DFT results

Formula & Symmetry & System & Functional & Defect formation enthalpy ΔH$_{f}$ [eV] \\
\hline
MgZn$_{2}$O$_{3}$ & P2$_{1}$ & neutral O monovacancy (site 3 of 3), 24-atom cell, from the pure elements & DFT (PBEsol) & 3.94 \\
TiTaSi$_{4}$ & F222 & neutral Si monovacancy (next to 9 Si, 2 Ta and 3 Ti), 36-atom cell, from the pure elements & DFT (PBE) & 2.14 \\